Calculated properties

F⁻-induced Si–N bond scission in Si(OH)F₂-NHSiH₃ (a cluster representing silicon nitride) in water, 3 further explicit waters, etchant at 1 mol/L, associative path
functional: LC-ωPBE-D3(BJ)/SMD//B3LYP-D4
remark: this method missed its lab check; ωB97M-V's Si-N barriers are far below those from measured etch rates
activation free energy at 25 °C (largest rise from the reactants or any earlier minimum, on or off the pathway): 55.8 kJ/mol
per-bond log10 TST rate (rate in s⁻¹) for 1 M etchant at T = 25 °C: 3.0

the aqueous cleavage of the Si-Si bond of SiHF2-SiH3 (a cluster model of silicon) by F⁻, 3 further explicit waters, etchant at 1 mol/L, an alternative to the lowest path found, associative path
functional: DLPNO-CCSD(T)/CBS//B3LYP-D4 plus ωB97M-V/SMD solvation
remark: this method missed its lab check
overall free-energy barrier ΔG‡ (25 °C, largest climb from the reactants or any earlier minimum): 84.8 kJ/mol

the aqueous cleavage of the Si-Si bond of Si(OH)3-SiH2BH3⁻ (a cluster model of boron-doped silicon) by HF, 3 further explicit waters, etchant at 1 mol/L, associative path
functional: LC-ωPBE-D3(BJ)/SMD//B3LYP-D4
remark: this method missed its lab check
overall free-energy barrier ΔG‡ (25 °C, largest climb from the reactants or any earlier minimum): 189.6 kJ/mol
per-bond log10 TST rate (rate in s⁻¹) for 1 M etchant at T = 25 °C: -20.4

HF₂⁻-induced Si–Si cleavage of Si(OH)₃-SiH₃ in water (cluster model for Si), 3 further explicit waters, etchant at 1 mol/L, an alternative to the lowest path found, associative path
functional: LC-ωPBE-D3(BJ)/SMD//B3LYP-D4
remark: this method missed its lab check
overall free-energy barrier ΔG‡ (25 °C, largest climb from the reactants or any earlier minimum): 80.1 kJ/mol

breaking of the Si–N bond by aqueous HF plus H₃O⁺ in a Si(OSiH₃)(NH₂)₂-NHSiH₃ cluster representing silicon oxynitride, 3 further explicit waters, etchant at 1 mol/L, its parts already together, an alternative to the lowest path found, associative path
functional: ωB97M-V/C-PCM//B3LYP-D4
remark: this method missed its lab check; ωB97M-V's Si-N barriers are far below those from measured etch rates
overall free-energy barrier ΔG‡ (25 °C, largest climb from the reactants or any earlier minimum): 28.0 kJ/mol

aqueous-phase scission of the Si-C linkage by HF₂⁻ in the Si(OSiH₃)(OH)₂-CH₃ cluster representing an organosilicate low-κ dielectric, 3 further explicit waters, etchant at 1 mol/L, associative path
functional: r2SCAN-D4/SMD//B3LYP-D4
remark: this method missed its lab check
overall free-energy barrier ΔG‡ (25 °C, largest climb from the reactants or any earlier minimum): 140.3 kJ/mol
per-bond log10 TST rate (rate in s⁻¹) for 1 M etchant at T = 25 °C: -11.8

the aqueous oxidation of the Si-H bond of SiH(SiH3)2-H (a cluster model of silicon) by H2O2 with H3O⁺, 3 further explicit waters, etchant at 1 mol/L, its parts already together, one-step oxidation
functional: ωB97M-V/SMD//B3LYP-D4
remark: this method missed its lab check; probably too high, as this functional overestimates saddles with a long O-O bond
overall free-energy barrier ΔG‡ (25 °C, largest climb from the reactants or any earlier minimum): 144.6 kJ/mol
log10 k (Eyring, per bond, k in s⁻¹, 25 °C, 1 M preassociated etchant): -12.5

Si–Br bond cleavage in SiH₃-Br via acid hydrolysis with H₃O⁺ in water, 3 further explicit waters, etchant at 1 mol/L, associative path
functional: ωB97M-V/C-PCM//B3LYP-D4
remark: this method missed its lab check; rough, as its top isn't a saddle; probably too high, as the hydronium must stay beside the bond
overall free-energy barrier ΔG‡ (25 °C, largest climb from the reactants or any earlier minimum): 64.8 kJ/mol
per-bond log10 TST rate (rate in s⁻¹) for 1 M etchant at T = 25 °C: 1.4

aqueous oxidation of the Si-Si bond of SiH2(OH)-Si(GeH3)3 (a cluster model of SiGe) by HO2⁻, 3 further explicit waters, etchant at 1 mol/L, multistep oxidation
functional: ωB97M-V/C-PCM//B3LYP-D4
remark: this method missed its lab check
overall free-energy barrier ΔG‡ (25 °C, largest climb from the reactants or any earlier minimum): 25.3 kJ/mol
per-bond log10 TST rate (rate in s⁻¹) for 1 M etchant at T = 25 °C: 8.4

cleavage of the Ge–Ge bond in GeF₃-GeH₃ (Ge cluster model) by HF in aqueous solution, 3 further explicit waters, etchant at 1 mol/L, associative path
functional: ωB97M-V/C-PCM//B3LYP-D4
remark: this method missed its lab check; ωB97M-V's barriers for Ge and SiGe are far above those from measured etch rates
overall free-energy barrier ΔG‡ (25 °C, largest climb from the reactants or any earlier minimum): 184.4 kJ/mol
per-bond log10 TST rate (rate in s⁻¹) for 1 M etchant at T = 25 °C: -19.5

wet-etch step in which aqueous HF₂⁻ breaks the Si-O bond of the SiO₂ cluster model Si(OH)F₂-OSiH₃, 2 further explicit waters, etchant at 1 mol/L, associative path
functional: ωB97M-V/SMD//B3LYP-D4
remark: this method missed its lab check
overall free-energy barrier ΔG‡ (25 °C, largest climb from the reactants or any earlier minimum): 39.4 kJ/mol
per-bond log10 TST rate (rate in s⁻¹) for 1 M etchant at T = 25 °C: 5.9

reaction in water in which HF and H₃O⁺ jointly split the Zr–N bond of a ZrF₃-NHZr(OH)₃ cluster mimicking an oxidized zirconium nitride surface, 3 further explicit waters, etchant at 1 mol/L, its parts already together, a path on which the metal first binds the new group
functional: r2SCAN-D4/SMD//B3LYP-D4
remark: this method missed its lab check; the metal has fewer neighbors than in many solids, so may react far more easily than its film; the metal may hold too few waters; ωB97M-V's barriers on metals are below measured ones; forms with a further bridge, which can be much lower, were left out
overall free-energy barrier ΔG‡ (25 °C, largest climb from the reactants or any earlier minimum): 60.8 kJ/mol
log10 k (Eyring, per bond, k in s⁻¹, 25 °C, 1 M preassociated etchant): 2.1

aqueous-phase Ge–O bond scission by HF + H₃O⁺ in the GeO₂ model cluster GeF₃-OGe(OH)₃, 3 further explicit waters, etchant at 1 mol/L, its parts already together, an alternative to the lowest path found, associative path
functional: r2SCAN-D4/SMD//B3LYP-D4
remark: this method missed its lab check; rough, as a constrained structure stands in for a saddle
overall free-energy barrier ΔG‡ (25 °C, largest climb from the reactants or any earlier minimum): 39.3 kJ/mol

rupture of the Si–N bond of Si(OH)₃-N(SiH₃)₂ (a model cluster for silicon nitride) by a water molecule with the aid of the F⁻ anion in aqueous solution, 3 further explicit waters, etchant at 1 mol/L, an alternative to the lowest path found, associative path
functional: LC-ωPBE-D3(BJ)/SMD//B3LYP-D4
remark: this method missed its lab check; ωB97M-V's Si-N barriers are far below those from measured etch rates
overall free-energy barrier ΔG‡ (25 °C, largest climb from the reactants or any earlier minimum): 103.3 kJ/mol

cleavage of the Si–N bond by HF in water for the Si(CH₂SiH₃)(OH)₂-NHSiH₃ cluster model of SiCN, 3 further explicit waters, etchant at 1 mol/L, associative path
functional: r2SCAN-D4/SMD//B3LYP-D4
remark: this method missed its lab check; ωB97M-V's Si-N barriers are far below those from measured etch rates
overall free-energy barrier ΔG‡ (25 °C, largest climb from the reactants or any earlier minimum): 47.1 kJ/mol
per-bond log10 TST rate (rate in s⁻¹) for 1 M etchant at T = 25 °C: 4.5

wet-etch step in which aqueous OH⁻ breaks the Hf-O bond of the HfO₂ cluster model Hf(OH)₂F-OHf(OH)₃, 3 further explicit waters, etchant at 1 mol/L, hydrolysis
functional: ωB97M-V/SMD//B3LYP-D4
remark: this method missed its lab check; the metal has fewer neighbors than in many solids, so may react far more easily than its film; the metal may hold too few waters; ωB97M-V's barriers on metals are below measured ones; forms with a further bridge, which can be much lower, were left out
overall free-energy barrier ΔG‡ (25 °C, largest climb from the reactants or any earlier minimum): 56.8 kJ/mol
per-bond log10 TST rate (rate in s⁻¹) for 1 M etchant at T = 25 °C: 2.8

Si-Si bond cleavage in SiH(OSiH₃)(SiH₃)-SiH₃ (a cluster model of the native oxide on silicon) by HF₂⁻ in aqueous solution, 3 further explicit waters, etchant at 1 mol/L, associative path
functional: PBE0-D3(BJ)/SMD//B3LYP-D4
remark: this method missed its lab check; rough, as its top isn't a saddle
overall free-energy barrier ΔG‡ (25 °C, largest climb from the reactants or any earlier minimum): 85.9 kJ/mol
per-bond log10 TST rate (rate in s⁻¹) for 1 M etchant at T = 25 °C: -2.3

aqueous cleavage of the Ge-O bond of Ge(OH)3-OSiH3 (a cluster model of SiGe's oxide) by H2O2 (keeping its O-O bond), 3 further explicit waters, etchant at 1 mol/L, associative path
functional: LC-ωPBE-D3(BJ)/SMD//B3LYP-D4
remark: this method missed its lab check
overall free-energy barrier ΔG‡ (25 °C, largest climb from the reactants or any earlier minimum): 76.1 kJ/mol
per-bond log10 TST rate (rate in s⁻¹) for 1 M etchant at T = 25 °C: -0.5

cleavage of the Sc–O bond by H₃PO₄ in water for the Sc(OH)₂(H₂O)-OSc(OH)₂(H₂O) cluster model of Sc₂O₃, 3 further explicit waters, etchant at 1 mol/L, a path on which the metal first binds the new group
functional: ωB97M-V/SMD//B3LYP-D4
remark: this method missed its lab check; the metal has fewer neighbors than in many solids, so may react far more easily than its film; the metal may hold too few waters; ωB97M-V's barriers on metals are below measured ones; forms with a further bridge, which can be much lower, were left out
overall free-energy barrier ΔG‡ (25 °C, largest climb from the reactants or any earlier minimum): 57.2 kJ/mol
per-bond log10 TST rate (rate in s⁻¹) for 1 M etchant at T = 25 °C: 2.8

Si(GeH₃)₂(OH)-GeH₃ + HO₂⁻ reaction in aqueous solution (Si–Ge bond oxidation, SiGe cluster model), 3 further explicit waters, etchant at 1 mol/L, multistep oxidation
functional: LC-ωPBE-D3(BJ)/SMD//B3LYP-D4
remark: this method missed its lab check; ωB97M-V's barriers for Ge and SiGe are far above those from measured etch rates
overall free-energy barrier ΔG‡ (25 °C, largest climb from the reactants or any earlier minimum): 57.6 kJ/mol
per-bond log10 TST rate (rate in s⁻¹) for 1 M etchant at T = 25 °C: 2.7

Ge–Ge oxidation in GeH(GeH₃)(OH)–GeH₃ (Ge cluster model) by CH3CO3H(aq), 3 further explicit waters, etchant at 1 mol/L, multistep oxidation
functional: ωB97M-V/C-PCM//B3LYP-D4
remark: this method missed its lab check; probably too high, as this functional overestimates saddles with a long O-O bond; ωB97M-V's barriers for Ge and SiGe are far above those from measured etch rates
overall free-energy barrier ΔG‡ (25 °C, largest climb from the reactants or any earlier minimum): 115.0 kJ/mol
per-bond log10 TST rate (rate in s⁻¹) for 1 M etchant at T = 25 °C: -7.3

Hf–O bond-breaking reaction of Hf(OH)₃-OHf(OH)₃ (HfO₂ cluster model) in water with NH₂OH as the O-nucleophile, 3 further explicit waters, etchant at 1 mol/L, a path on which the metal first binds the new group
functional: PBE0-D3(BJ)/SMD//B3LYP-D4
remark: this method missed its lab check; the metal has fewer neighbors than in many solids, so may react far more easily than its film; the metal may hold too few waters; ωB97M-V's barriers on metals are below measured ones; forms with a further bridge, which can be much lower, were left out
activation free energy at 25 °C (largest rise from the reactants or any earlier minimum, on or off the pathway): 59.9 kJ/mol
per-bond log10 TST rate (rate in s⁻¹) for 1 M etchant at T = 25 °C: 2.3

aqueous reaction of H₃PO₄ with Si(NH₂)(OH)₂–NH₂ (a molecular model of silicon nitride) to cleave the Si–N linkage, 3 further explicit waters, etchant at 1 mol/L, an alternative to the lowest path found, associative path
functional: PBE0-D3(BJ)/SMD//B3LYP-D4
remark: this method missed its lab check; ωB97M-V's Si-N barriers are far below those from measured etch rates
overall free-energy barrier ΔG‡ (25 °C, largest climb from the reactants or any earlier minimum): 36.5 kJ/mol

H₃PO₄-assisted hydrolysis of the Ge–Ge bond in the germanium cluster model Ge(GeH₃)(OH)₂-GeH₃ in aqueous solution, 3 further explicit waters, etchant at 1 mol/L, an alternative to the lowest path found, direct path with no adduct
functional: ωB97M-V/C-PCM//B3LYP-D4
remark: this method missed its lab check; ωB97M-V's barriers for Ge and SiGe are far above those from measured etch rates
overall free-energy barrier ΔG‡ (25 °C, largest climb from the reactants or any earlier minimum): 166.6 kJ/mol